First-principles data

With PET-OMat-S (machine-learned potential), we obtain for Li₂MgSiS₄ [No. 40] a K0 of 28 GPa.

With MACE-MPA-0 (machine-learned potential), we obtain for Cd₂GeO₄ [No. 122] a K0 of 76 GPa.

Calculations on Nb₂LiNaTe₄ [No. 164] with GGA-PBEsol yield a K0 of 53 GPa.

With MACE-MPA-0 (machine-learned potential), we obtain for Sn₄NiPd₂ [No. 12] a K0 of 72 GPa.

With PET-OMat-S (machine-learned potential), we obtain for Ag₃Gd₃Si₂Ge [No. 189] a K0 of 77 GPa.

Calculations on Cu₃Pt₂Co₂ [No. 12] with GGA-PBEsol yield a K0 of 207 GPa.

Calculations on RuFe₂Cr [No. 119] with PET-OMat-S (machine-learned potential) yield a K0 of 54 GPa.

Calculations on Ru₅Ti₃ [No. 123] with r2SCAN meta-GGA yield a K0 of 241 GPa.

With HSE06 hybrid DFT, we obtain for LiK₂Rb₃As₂ [No. 166] a K0 of 15 GPa.

Calculations on MoBaSe₃ [No. 221] with HSE06 hybrid DFT yield a K0 of 80 GPa.

With MACE-MPA-0 (machine-learned potential), we obtain for ScPdNiGa [F-43m] a K0 of 129 GPa.

Calculations on InAuSc₂ [No. 123] with optB88-vdW yield a K0 of 84 GPa.

With PET-OMat-S (machine-learned potential), we obtain for BiZrPt₁₆ [No. 12] a K0 of 212 GPa.

With MACE-MPA-0 (machine-learned potential), we obtain for SrH4O2Br2 [C2/m] (remark: doubtful: it relaxed to a cell whose proportions differ from the given one's by over 8%) a K0 of 17 GPa.

With PET-OMat-S (machine-learned potential), we obtain for Ta₅C₃Sb₂ [No. 166] a K0 of 195 GPa.

Calculations on In3AlNSb3 [P3m1] with GGA-PBEsol yield a K0 of 51 GPa.

Calculations on GaGeP [No. 156] with GGA-PBEsol yield a K0 of 78 GPa.

With GGA-PBEsol, we obtain for CaNiBr6 [R-3] a K0 of 32 GPa.

With GGA-PBEsol, we obtain for Ni₄Rh [No. 139] a K0 of 232 GPa.

With GGA-PBEsol, we obtain for Ga₃Ir₄FeLa₂ [No. 115] (remark: not the ground state) a K0 of 148 GPa.

Calculations on HfTe₅ [No. 63] (cell parameters taken from CrTe₅) with rVV10 yield a K0 of 37 GPa.

With r2SCAN meta-GGA, we obtain for Sn₄PtNiFe₂V₄ [No. 82] (cell parameters taken from Nb₄Fe₂NiPtSn₄) a K0 of 108 GPa.

Calculations on OsP4 [C2221] with MACE-MPA-0 (machine-learned potential) yield a K0 of 168 GPa.

Calculations on Au₂PtSc [No. 123] (cell parameters taken from ScPtPd₂) with HSE06 hybrid DFT yield a K0 of 246 GPa.